DFT results

compound & space group & case & functional & remark & result & observed \\
\hline
N_O in a-In2O3 & - & at an O site originally bonded to In at 2.12 Å, In at 2.15 Å, In at 2.17 Å, In at 2.47 Å & HSE & a learned potential made the glass; not checked against measurements, and a related check on crystals missed; one site in one model; includes a lasting rearrangement of the glass & E(+/−) - E_VBM 1.91 eV & - \\
boron- and lutetium-codoped wurtzite AlN, with 16.7% and 16.7% of cation sites occupied, respectively & - & stress-free, one quasi-random Al32B8Lu8N48 cell & LDA & not checked against measurements & lattice parameter a 3.140 Å; lattice constant c 4.830 Å & - \\
melt-quenched amorphous InGaZnO4 (quench rate 270 K/ps) & - & O atom (bonded to 3 Ga; to 3 Ga and 1 Zn without the defect; 3.64 Å from the defect) at an O vacancy holding two H (charge 0; as two H on metals; the missing O was bonded to 2 Ga and 1 Zn; nearest metals Zn at 1.8 Å, Ga at 2.0 Å, Ga at 2.2 Å, In at 3.6 Å and Zn at 3.7 Å) & r²SCAN & not checked against measurements; a learned potential made the glass; includes a lasting rearrangement of the glass; with the core hole its sign may differ & initial-state chemical shift of the O 1s binding energy from its mean in the defect-free film 0.28 eV; initial-state contribution to the O 1s binding energy shift, referenced to the same atom with no defect present 0.09 eV & - \\
CH2OH on F/Mo(110) at an F precoverage of 7.1 atoms/nm² & - & 1.12 nm² cell & rev-vdW-DF2 & the layer rearranges into a higher form than its reference, and a lower one may exist & nearest surface Mo distance from adsorbate C 2.27 Å; nearest surface Mo distance from adsorbate O 2.22 Å; length of the longest C-H bond within the adsorbed species 1.11 Å; intramolecular C–O bond length of the adsorbed species 1.49 Å; intramolecular O–H bond length of the adsorbed species 0.98 Å & - \\
amorphous In-Ga oxide (In:Ga = 1:2) & - & O atom (neighbours Ga at 1.81 Å (which has 4 O), Ga at 1.91 Å (4 O), In at 2.14 Å (5 O); 2.56 Å from the defect) at an O vacancy holding one H (charge +1; as H on metal; the missing O was bonded to 1 In and 2 Ga; nearest metals Ga at 1.9 Å, Ga at 2.0 Å, In at 2.3 Å, In at 3.3 Å and Ga at 3.5 Å) & LAK ΔSCF on r2SCAN geometries & not checked against measurements; a learned potential made the glass; without the cell's charged background, about 0.2 eV higher per unit of positive charge & ΔBE(O 1s) relative to the O mean in the defect-free film 0.34 eV & - \\
clean (-111) surface of monoclinic HfO2 & - & one impact of a neutral 15 eV Ar atom, incident along the normal, aimed at a point 0.1 Å from the middle of the widest gap between the top atoms, on a line that passes 0.30 Å from O 2.0 Å below the top and 1.78 Å from Hf 1.5 Å below the top, slab at 0 K, depths below the host's highest atom, negative above it & r2SCAN molecular dynamics & one trajectory, not a mean & distance from the projectile to the nearest atom at 50.9 fs 1.97 Å; distance from the projectile to the nearest atom at 69.4 fs 2.31 Å; distance from the projectile to the nearest atom at 82 fs 2.42 Å; distance from the projectile to the nearest atom at 93.4 fs 2.74 Å; distance from the projectile to the nearest atom at 104.3 fs 3.12 Å; distance from the projectile to the nearest atom at 115.1 fs 3.49 Å & - \\
α-cristobalite SiO2(101) with 4.9 single silanols per nm² & - & O atom (in C3H10HfNO2; bonded to H and Hf; accepting an H bond from O; one of 2 alike) of the adsorbed product of the step O-Hf(NEtMe)2(OH)* + H2O → O-Hf(NEtMe)(OH)2* + HNEtMe (earlier: Hf(NEtMe)4 binds at O-H and loses NEtMe as HNEtMe, then H2O replaces the grafted group's NEtMe with OH, releasing HNEtMe), coverage 0.61 per nm² & r2SCAN ΔSCF on r2SCAN+rVV10 geometries & its lab check passed, but had no case like this; the product may have lower forms & O 1s XPS peak position on a binding-energy scale zeroed at the adsorbate-free surface's vacuum level and calibrated with one measured line 537.65 eV; XPS chemical shift of O 1s from the substrate component -0.33 eV; O 1s core-level shift excluding final-state screening, relative to the same line of the substrate -0.27 eV; final-state component of the O 1s CLS (referenced to the substrate line) -0.06 eV & - \\
3-layer stack of GaS in AbbA CaaC AbbA stacking & - & sites lettered from the bottom, anions in capitals & r2SCAN+rVV10 & not checked against measurements & CBM weight on layer 2 from the bottom 58 %; CBM weight on layer 3 from the bottom 21 % & - \\
bare β-Si3N4(0001) & - & Al atom (bonded to 3 C, and to N of the surface) of intact adsorbed AlMe3, coverage 0.67 per nm² & PBEsol ΔSCF on r2SCAN+rVV10 geometries & its lab check passed, but had no case like this; the surface is metastable, as it has a lower form; its calibration, in a metal, may not carry over; at best metastable, as a reacted form is lower & Al 2p3/2 XPS peak position on a binding-energy scale zeroed at the adsorbate-free surface's vacuum level and calibrated with one measured line 80.79 eV & - \\
IrH(PF3) on Al/Ir-terminated IrAl(110) & - & - & optB88-vdW//rev-vdW-DF2 & the same calculation in rev-vdW-DF2 missed its lab check & energy of formation from Ir(s), HF(g), PH3(g) and H2(g) -2.76 eV & - \\
alpha-diarsenic triselenide & - & interstitial phosphorus atom (P_i) & G0W0 from r2SCAN + r2SCAN+rVV10 relaxation energies & a lower state may be missing; not converged with the cell's size; not checked against measurements & E(3+/+) - E_VBM 0.37 eV & - \\
bare (0001) face of ruthenium & - & bis(ethylcyclopentadienyl)ruthenium adsorbed on a full inhibitor layer of 1,3-dimethylimidazol-2-ylidene (bound by IMe → C5H7N2* + ½ H2; 3.8 per nm²), less one molecule per cell,, 1.57 nm² cell & transition-state theory on r2SCAN+rVV10 & not checked against measurements; with estimated vibrations & Arrhenius activation energy of molecular desorption at 250 °C 0.91 eV; base-10 logarithm of the Arrhenius A factor for non-dissociative desorption in s⁻¹ at 250 °C 18.2; decadic logarithm of the molecular desorption rate constant in s⁻¹ at 150 °C 7.4; decadic logarithm of the molecular desorption rate constant in s⁻¹ at 250 °C 9.5; decadic logarithm of the molecular desorption rate constant in s⁻¹ at 350 °C 10.9 & - \\
zinc-blende GaP & F-43m & vacancy of Ga, charge 0, spin 3/2, about Td symmetry, nucleus: Ga with 4 P at 2.36 Å, 7.16 Å from the atom with the most spin, mean of 4 alike & DD-PBE0 on HSE06 geometries & - & atomic spin population (Voronoi partitioning) 0.000 electrons & - \\
tantalum(IV) chloride & C2/m, no. 12 & - & optB88-vdW//rev-vdW-DF2 & not checked against measurements & ΔEf -1.57 eV per atom & formation enthalpy = -705 kJ/mol, or -1.461 eV/atom (monoclinic, 298 K) \\
Si–H bond scission by HF2⁻(aq) in the Si(OSiH3)3–H cluster representing the native oxide of Si & - & 3 further explicit waters, etchant at 1 mol/L, associative path & ωB97M-V/C-PCM//B3LYP-D4 & this method missed its lab check; the change with temperature is unreliable & per-bond log10 TST rate (rate in s⁻¹) for 1 M etchant at T = 80 °C -1.5 & - \\
ZrO2 (amorphous) & - & reaction Zr-O + H2O → Zr-OH + H-O of one molecule with one Zr-O bond, at one 1.96 Å bond picked for a low product, with the attacked Zr bonded to 6 O, and the leaving O to 2 Zr at an angle of 146° to the bond, with the molecule beside it, before it reacts & r2SCAN+rVV10 & a learned potential made the glass; other bonds change too & q_Bader(attacked Zr) 2.65 e; Bader charge of the leaving oxygen -1.32 e; net atomic charge of the molecule's O from Bader analysis -1.34 e; net atomic charge of the transferred H from Bader analysis 0.66 e & - \\
wurtzite GaN co-doped with Mg on 4.17% of cation sites and O on 4.17% of anion sites & - & stress-free, one quasi-random Ga46Mg2N46O2 cell & GGA-PBEsol & not checked against measurements & piezoelectrically stiffened longitudinal sound velocity along the c axis 7.87 km s⁻¹ & - \\
iridium & Fm-3m, no. 225 & free-standing (111) slab, 1.11 nm thick,, 5 atomic layers, with 7.8 F atoms/nm² adsorbed in an ordered layer on the top face & PBEsol on rescaled r2SCAN geometries & not checked against measurements & E_ads per F atom (vs. ½ F2, negative = exothermic, ZPE excluded) -2.37 eV & - \\
zinc blende boron monophosphide & - & substitutional antimony impurity at the phosphorus site (Sb_P) & HSE & - & nearest-neighbour Sb–B distance, charge state 0 2.13 Å; off-center distance of the Sb dopant, charge state 0 0.01 Å & - \\
gas-phase dissociation YH(OEt)2 → Y(OEt)2 + H & - & - & B2GP-PLYP-D3(BJ)//ωB97X-D3(BJ) & not checked against measurements & bond dissociation energy at 0 K 2.79 eV & - \\
iridium(IV) oxide & P4_2/mnm, no. 136 & H at a vacancy trap on the O sublattice, H next to 3 Ir and 1 O, including the vacancy's formation, H taken from H2 gas, removed O referred to the pure element & r2SCAN+rVV10 on rescaled r2SCAN geometries & not checked against measurements & solution energy without ZPE correction 2.89 eV; heat of solution with the ZPE correction calculated in r2SCAN 2.92 eV & - \\
Bi_6 cluster on Si(100)-(2×1) with H on both dimer atoms, one apiece & - & lowest form found, unreacted with the surface & GGA-PBEsol & the same calculation in r2SCAN+rVV10 missed its lab check; rests on an intact structure that is metastable against reacting with the surface; a cluster changed between flat and heaped in this method; the flat form isn't level & per-atom dissociation energy of the supported cluster into isolated adatoms 2.03 eV; energy to remove one atom from the cluster as an isolated adatom 2.72 eV; dissociation energy into adsorbed 3-atom and 3-atom clusters 2.89 eV & - \\
Hf(NMe2)4 adsorbed on 4H-SiC(0001), with one H on each top Si atom & - & coverage 1.02 per nm², intact & RPBE-D3//r2SCAN+rVV10 & not checked against measurements & adsorption energy (negative if bound) -0.64 eV & - \\
SrTiO3–BaTiO3 perovskite superlattice with (111) orientation & - & 1 and 1 cation planes in turn, stress-free, space group R3m & r2SCAN+rVV10 & not checked against measurements & computed E_gap 2.52 eV & - \\
SiGe (F-43m) with P on 3.7% of the Si sites (8.7×10²⁰ cm⁻³) & - & ordered alloy, periodic array of neutral dopants, at the undoped r2SCAN lattice, no spin-orbit coupling & HSE06 on r2SCAN geometries & this method missed its lab check & computed energy gap change of the dopant-free host with an equal number of excess electrons in a homogeneous neutralizing background -0.036 eV; optical mass m_opt with the donors replaced by host atoms and jellium at the same free-electron count 0.361 m₀; Drude plasma frequency of the pristine host with the same electron concentration and a uniform compensating background 1.82 eV & - \\
reactant adduct of the vapor-phase abstraction step Al(CH3)2Cl + Cl → Al(CH2)(CH3)Cl + HCl & - & doublet & ωB97X-D3(BJ) & - & C–H distance (bond broken in the reaction) 1.09 Å; C-H Mayer bond order (bond broken by the reaction) 0.94; d(Cl–H) for the bond formed by the reaction 3.26 Å; bond order (Mayer) of the Cl–H bond formed on going from reactants to products 0.00 & - \\
Ta on Zr's site beside an adatom of H in free-standing monolayer 1T-ZrS2 & - & - & rev-vdW-DF2 & not checked against measurements & binding energy Eb for neutral defects (> 0 is attractive) -0.03 eV & - \\
H interstitial defect in the vicinity of the nitrided SiO2/4H-SiC{0001} polar-face interface & - & 4.9 Å into the 4H-SiC from interface 1, the Si face, (0001), of 4H-SiC against nitrided SiO2, bonded to 1 C + 1 Si at charge +1, bonded to 4 Si at charge -1 & HSE & one site in one model; a metastable level; this method missed its lab check & thermodynamic charge-state transition energy (+1/0) measured from the valence band top of 4H-SiC 2.36 eV; +1/0 ionization level below the CBM of 4H-SiC 0.78 eV; (+1/0) charge transition level above the a-SiO2 VBM 4.86 eV; thermodynamic transition level (+1/0), energy below the conduction band minimum of amorphous SiO2 2.61 eV & - \\
HCOOH* dissociation to CHOH* + O* on CH2CHCH2/Rh(111) with 3.0 CH2CHCH2 species/nm² & - & 1.01 nm² cell & RPBE//rev-vdW-DF2 & - & reverse barrier height, Eb,rev, from products at infinite separation on the surface 0.67 eV; transition-state energy relative to the gas-phase reactant 1.59 eV; TS energy shift, covered minus clean surface, gas-referenced 0.39 eV & - \\
the gas-phase dissociative electron attachment e⁻ + CoClBr → CoCl⁻ + Br & - & - & B2GP-PLYP-D3(BJ)//ωB97X-D3(BJ) & not checked against measurements & thermochemical threshold at 0 K 2.33 eV & - \\
SrTiO3–LaAlO3 perovskite superlattice with (110) orientation & - & 1 and 1 cation planes in turn, stress-free, space group Pmma, pseudocubic axes a ≤ b, single domain at 0 K and fixed strain & LDA & the same calculation in r2SCAN+rVV10 missed its lab check; its symmetry isn't settled; omits the quantum motion that keeps real SrTiO3 non-polar & mean static relative permittivity 39.0; total (electronic + ionic) out-of-plane dielectric constant 48.1; zero-frequency relative permittivity along a 36.0; static κ along the b axis 36.0; static permittivity εc 45.1 & - \\
carbon & Fd-3m, no. 227 & in shear on (001) along [100], other stresses relaxed & r²SCAN & - & relative volume change at 1.4% shear strain 0.0 %; relative volume change at 3.5% shear strain 0.1 %; relative volume change at 7% shear strain 0.4 %; relative volume change at 10.5% shear strain 1.0 %; relative volume change at 14% shear strain 1.8 %; relative volume change at 17.5% shear strain 2.8 % & - \\